Sn3GeO8 (P-4m2), +2% biaxial strain in the (110) plane, other dimensions held by r2SCAN+D3(BJ)-ATM -> strain energy per atom 11.37 meV/atom, direction-averaged in-plane stress σip (positive for tension) 6.865 GPa
Zr2Ta2Rh (I4/mmm, tetragonal) by LDA -> calculated energy gap 0.00 eV
AgCuHgPbSe4 (I-4, tetragonal) by optB86b-vdW -> density of states within about 0.2 eV of the Fermi energy 0.268 states/eV per atom
YCu3P (I4mm, tetragonal) by r2SCAN -> mean atomic volume 15.2 Å3/atom
La2Zr2O5Te2 (I4/mmm), at 3 GPa by MS0 -> calculated energy gap 1.07 eV
Ga2Al3P4As (Imm2) by LDA -> lowest ω_opt(Γ) (< 0 if imaginary) 74.22 cm-1
NaTaO2 (P63/mmc) by r2SCAN -> calculated direct gap Eg,dir 1.922 eV
CuIn2SbSe2 (I-4m2, tetragonal) by SOGGA -> lowest ω_opt(Γ) (< 0 if imaginary) 31.44 cm-1
NaCdP (P6_3/mmc, hexagonal) by GAM -> Debye characteristic temperature from elastic data 232.9 K
Mg2AgGaSe4 (I-42m, tetragonal) by PBEsol -> lowest ω_opt(Γ) (< 0 if imaginary) 42.37 cm-1, direction-averaged optical dielectric constant 6.529, mean long-wavelength refractive index 2.555, extraordinary minus ordinary refractive index -0.071
Sn2GeSi2 (R-3m, rhombohedral), biaxially strained by +1.6% in the (0001) plane by PET-MAD-S 1.6 (machine-learned potential) -> lowest ω_opt(Γ) (< 0 if imaginary) 33.00 cm-1
Sn2CSi (P-6m2) by r2SCAN -> E_form 0.67 eV per atom
CaSn2Se3 (P-3m1, trigonal) by PBEsol -> lowest ω_opt(Γ) (< 0 if imaginary) 54.06 cm-1
Pd3Ga (Pm-3m) by HSE06 -> lowest ω_opt(Γ) (< 0 if imaginary) 103.4 cm-1
Hf2ZrSnSe8 (P3m1), +2.4% shear strain between [11-20] and [0001] by r2SCAN+D3(BJ) (remark: without LO-TO splitting) -> maximum zone-center phonon frequency (no LO-TO splitting) 267 cm-1
ScHgZnAl (F-43m, cubic) by r2SCAN (remark: without LO-TO splitting) -> maximum zone-center phonon frequency (no LO-TO splitting) 197 cm-1